MnRaF4 (Cmc21, #36) was studied in r2SCAN+U, where its electron mass (along b) equals 0.46 m_e, its electron mass (along c) equals 0.47 m_e and its electron mass (along a) equals 0.50 m_e.
Within r2SCAN, Cs2Pt(CN)4Br2 (C2/c) is found to have an energy above hull of 331 meV/atom, a cohesive energy of 4.86 eV/atom, a density of 3.80 g/cm³ and a formation energy with spin-orbit coupling of -0.299 eV/atom.
CoBaLi2O4 (I-42m, #121) was studied in r2SCAN+U, where its nearest neighbours (Co–O) equals 1.80 Å, its nearest neighbours (Li–O) equals 2.08 Å and its nearest neighbours (Ba–O) equals 2.61 Å.
Within r2SCAN+rVV10, C2H3BF4LiN (P21/c, #14) is found to have a hole density of states mass of 18 m_e, an effective density of valence states at 300 K of 1.9e+21 per cm³ and a distance to the next valence band of 0.00 eV.
Within r2SCAN, Li6Zn3B4O12 (P-1, #2) is found to have an elastic constant (C45) of 0.5 GPa, an elastic constant (C46) of -2.9 GPa and an elastic constant (C56) of -22.0 GPa.
Within r2SCAN, Al8Mg3La3 (Immm, #71) is found to have a resistivity times mean free path along worst axis of 50.2 ×10⁻¹⁶ Ω m².
BaSiTe3 (P-1, #2) was studied in r2SCAN+rVV10, where its elastic constant (C24) equals -0.4 GPa, its elastic constant (C25) equals -6.3 GPa, its elastic constant (C26) equals -2.4 GPa, its elastic constant (C34) equals -9.6 GPa, its elastic constant (C35) equals -3.9 GPa and its elastic constant (C36) equals 2.8 GPa.
SnSrBa (Pnma, #62) was studied in r2SCAN, where its volume equals 41.1 Å³/atom.
Within HSE06, Pa2LiRbS5 (I4/mcm, #140) is found to have a sizes of the largest moments within atomic spheres (Pa) of 0.86 μB.
SbP4O12 (P21, #4) was studied in r2SCAN shifted to the HSE06 gap, where its refractive index at long wavelengths equals 2.06, its electronic permittivity equals 4.26, its refractive index at 589 nm equals 1.42, its birefringence at long wavelengths equals 0.190, its birefringence at 589 nm equals 0.145 and its onset of direct absorption at 1 per μm equals 1.33 eV.
Within r2SCAN, Al4PdBa (Pmma, #51) is found to have an electrons per atom (filled shells, Ba 5p) of 5.9, a band centre from the Fermi level (filled shells, Ba 5p) of -13.88 eV, an electrons per atom (filled shells, Pd 4d) of 9.3, a band centre from the Fermi level (filled shells, Pd 4d) of -4.72 eV, an electrons per atom (filled shells, Al 3p) of 2.3 and a band centre from the Fermi level (filled shells, Al 3p) of -3.36 eV.
Within r2SCAN, IrLi2NaCl6 (R3, #146) is found to have a distance to the next valence band of 0.02 eV.
Within r2SCAN, CuPtCa4 (C2/c, #15) is found to have a mean Bader basin volume (Ca) of 19.3 Å³, a mean Bader basin volume (Pt) of 43.3 Å³ and a mean Bader basin volume (Cu) of 52.5 Å³.
Tl2SrPu3O12 (P-1) was studied in r2SCAN+U, where its mean Bader charge (Tl) equals 0.86 e, its mean Bader charge (Sr) equals 1.69 e, its mean Bader charge (Pu) equals 2.76 e and its mean Bader charge (O) equals -0.97 e.
Mg4W2O9 (C2/c) was studied in r2SCAN+U, where its gap slope with pressure equals -3.8 meV/GPa, its calculated gap slope with log volume equals 0.59 eV, its calculated least direct gap slope with log volume equals 0.62 eV, its log moment slope with log volume equals 0.16 and its hydrostatic bulk modulus equals 157 GPa.
Within r2SCAN, MnPdAuZn (I-4m2) is found to have a states at Fermi level with spin-orbit coupling of 0.41 per eV per atom.
Within r2SCAN, TaSnScO6 (P42nm, #102) is found to have a shear modulus of 102 GPa, a Young's modulus of 263 GPa, a Poisson ratio of 0.29, a density of 6.80 g/cm³, a hydrostatic bulk modulus of 209 GPa and a universal anisotropy index of 1.5.
Within r2SCAN, ZnCo3Zr2 (R-3m, #166) is found to have a field gradient Vzz (Zr) of -0.93 ×10²¹ V/m², a field gradient's asymmetry (Zr) of 0.00, a quadrupole coupling size (Zr) of 3.94 MHz, a highest NQR line (Zr) of 1.18 MHz, a field gradient Vzz (Co) of 2.33 ×10²¹ V/m² and a field gradient's asymmetry (Co) of 0.17.
CrGaCuO4 (P4122, #91) was studied in r2SCAN+U, where its energy of formation equals -1.82 eV/atom.
Within r2SCAN, SnZn2GeN4 (I-4, #82) is found to have an elastic constant (C11) of 229 GPa, an elastic constant (C12) of 132 GPa, an elastic constant (C13) of 138 GPa, an elastic constant (C33) of 238 GPa, an elastic constant (C44) of 122 GPa and an elastic constant (C66) of 117 GPa.
SrK2I2Br2 (C2/m, #12) was studied in r2SCAN+rVV10, where its electron mass (along b) equals 0.39 m_e, its electron mass (along a) equals 0.63 m_e and its electron mass (normal to the ab plane) equals 1.9 m_e.
Within HSE06, CoYLiF6 (P42nm, #102) is found to have a calculated least direct gap of 5.25 eV.
Within r2SCAN, Zn4Au2Mg (P42/mnm, #136) is found to have a mean Bader basin volume (Mg) of 6.8 Å³, a mean Bader basin volume (Au) of 27.0 Å³ and a mean Bader basin volume (Zn) of 13.9 Å³.
Within r2SCAN+U, Ti4Y3LaO12 (Pm, #6) is found to have a net moment of 0.20 μB/atom.